Simulation summary

When Ga vacancy (V_Ga) near the heterojunction of pseudomorphic Al₀.₅Ga₀.₅N with GaN(0001) (d = 3.6 Å from interface 1 into GaN, (0001) Ga-face of GaN abutting Al₀.₅Ga₀.₅N, NN: 4 N) is calculated with HISS (remark: one site in one model; a metastable level in HSE06; the defect moves or rebonds away from this site; a broken-symmetry spin state; the same calculation in HSE06 missed its lab check), the transition level above valence band of GaN (+2/+1) is 0.33 eV.
When the reaction O-H* + O-In(OH)2* → (O)2In(OH)* + H2O (condensation; following O-H* + InMe3 → O-InMe2* + CH4 and then O-InMe2* + H2O → O-InMe(OH)* + CH4 and then O-InMe(OH)* + H2O → O-In(OH)2* + CH4; the grafted In is bonded to one O and one OH of the surface) on OH-terminated amorphous SiO₂ (4.1 OH nm⁻²) (simulation cell of area 1.45 nm²) is calculated with RPBE//r2SCAN+rVV10 (remark: not checked against measurements; one patch of a glass that a learned potential made), the reaction energy (to the separated products) is 0.80 eV, the reaction energy (to the separated products, at the best site found) is 0.73 eV, the reaction energy (to the adsorbed products, before desorption) is 0.07 eV and the desorption energy of the gaseous product is 0.73 eV.
When the loss of one H atom from adsorbed HCHO to the Rh(111) surface, leaving HCO* and H*, at a chlorine precoverage of 6.0 atoms per nm² (A = 1.01 nm²) is calculated with rev-vdW-DF2 (remark: this method missed its lab check on clean surfaces' barriers; any barrier to entering the layer is left out), the energy of the transition state relative to the gas-phase reactant is -0.46 eV.
We ran r2SCAN+rVV10 on the band of the bend of OH bonded to Ge (mixed with the antisymmetric N-C stretch of CH3 bonded to N; rock of CH3 bonded to N; one mode per cell) at the reacting site after the step O-H* + Hf(NMe2)4 → O-Hf(NMe2)3* + HNMe2 on fully passivated Ge(100)-2×1 with one OH on each dimer atom along one side of the row and one H on each along the other (simulation cell of 1.3 nm²) (remark: the product may have lower forms) and found that its harmonic wavenumber is 1132 cm-1.
When a Ti atom (bonded to 4 Cl, and to 2 N of the surface) of intact adsorbed TiCl4 on AlN(101̄0) slab with each top Al terminated by a single NH₂ and each top N by a single H (adsorbate coverage of 1.08 per nm²) is calculated with r2SCAN on r2SCAN+rVV10 geometries, the Bader charge of Ti (ground state) is 2.09 e.
When a recoiling W atom in tungsten disulphide (polytype 2H, knock-on atom with 6 bonds to S, 150-atom box at 0 K, r2SCAN+rVV10 cell parameters, knock-on direction roughly 3° from [0001] and 48° away from heading toward a bonded neighbor, S atom 4.7 Å ahead lying 0.2 Å off the launch axis, initial kinetic energy 15.7 eV, one simulation) is calculated with r2SCAN molecular dynamics, the distance of the struck atom from its site (at 10.93 fs) is 0.43 Å, the distance of the struck atom from its site (at 13.96 fs) is 0.54 Å, the distance of the struck atom from its site (at 20.58 fs) is 0.76 Å, the distance of the struck atom from its site (at 28.28 fs) is 0.97 Å, the distance of the struck atom from its site (at 45.9 fs) is 1.36 Å and the distance of the struck atom from its site (at 61.82 fs) is 1.64 Å.
When the reaction 1/2 H2(g) → H(surface) on monolayer-H-terminated 4H-SiC(0001̄), one H per surface C atom, after adsorbing 4.1 H per nm² (cell area 0.98 nm²) is calculated with HSE06//r2SCAN+rVV10 (remark: r2SCAN+rVV10 missed its lab check on metals; a rebuilt layer, which a real surface needn't reach; on the hexagonally stacked one of this polytype's two terraces), the mean reaction energy (from zero up to this coverage) is 0.37 eV and the mean reaction energy (from 2.0 per nm² up to this coverage) is 0.39 eV.
We ran r2SCAN ΔSCF on the point defect Ni_Ti in anatase (titania) (charge 0, atom: Ti with 6 O at 1.91 to 2.01 Å, 3.0 Å from the defect) (remark: such values missed their lab check, which had only other elements; metastable, as the same atoms form a lower defect) and found that its core-level Ti 2p binding-energy shift (relative to the perfect crystal) is -0.08 eV, its initial-state part of the Ti 2p shift (relative to the perfect crystal) is -0.02 eV and its final-state (screening) part of the Ti 2p shift (relative to the perfect crystal) is -0.06 eV.